{"compound": "CoIr3", "space_group": "R-3m, rhombohedral", "method": "hybrid DFT (HSE06)", "calculated E_gap [eV]": 0.00}
{"compound": "CuAu2 (0 0 1) surface", "space_group": "I4/mmm, tetragonal", "system": "thickness t = 11.4 Å", "method": "hybrid DFT (HSE06)", "calculated E_gap [eV]": 0.00}
{"compound": "RbPS3 (1 1 0) surface", "space_group": "Immm, orthorhombic", "system": "thickness t = 21.4 Å", "method": "DFT (PBEsol)", "calculated E_gap [eV]": 1.71}
{"compound": "MoHf3N4", "space_group": "C2/m, monoclinic", "method": "DFT (r2SCAN)", "calculated E_gap [eV]": 0.00}
{"compound": "Au3GeSb", "space_group": "P-1", "method": "HSEsol", "calculated E_gap [eV]": 0.00}
{"compound": "Ga2Zn6Mg (0 1 0) surface", "space_group": "Immm, orthorhombic", "system": "thickness t = 7.4 Å", "method": "DFT (r2SCAN)", "calculated E_gap [eV]": 0.00}
{"compound": "Cu2Ca6N4SO", "space_group": "I4/mmm, tetragonal", "method": "vdW-DF3-opt2", "calculated E_gap [eV]": 0.00}
{"compound": "V5W4Cr", "space_group": "P4/mmm", "method": "hybrid DFT (HSE06)", "calculated E_gap [eV]": 0.00}
{"compound": "GaAu", "system": "(10-10) thin film, ~10 Å thick, outermost Ga replaced by Si", "method": "HSEsol+SOC", "calculated E_gap [eV]": 0.00}
{"compound": "CuIr2Mg3 (1 0 0) surface", "space_group": "Cmmm, orthorhombic", "system": "thickness t = 6.4 Å", "method": "DFT (PBEsol)", "calculated E_gap [eV]": 0.00}
{"compound": "Si8C2Sn3Ge3", "space_group": "C2, monoclinic", "method": "hybrid DFT (HSE06)", "calculated E_gap [eV]": 0.00}
{"compound": "NbRu6Al5", "space_group": "Immm", "method": "hybrid DFT (HSE06)", "calculated E_gap [eV]": 0.00}
{"compound": "TiAuZn2", "space_group": "F-43m", "system": "(110) surface, 8.8 Å film", "method": "hybrid DFT (HSE06)", "calculated E_gap [eV]": 0.00}
{"compound": "Co2YBGe (1 0 0) surface", "space_group": "I4mm, tetragonal", "system": "thickness t = 5.6 Å", "method": "hybrid DFT (HSE06)", "calculated E_gap [eV]": 0.00}
{"compound": "VNbLu2O8", "space_group": "I-4m2, tetragonal", "method": "hybrid DFT (HSE06)", "calculated E_gap [eV]": 5.05}
{"compound": "SnPb2S2Se (11-20) surface", "space_group": "P-3m1, trigonal", "system": "thickness t = 8.4 Å", "method": "HISS", "calculated E_gap [eV]": 1.78}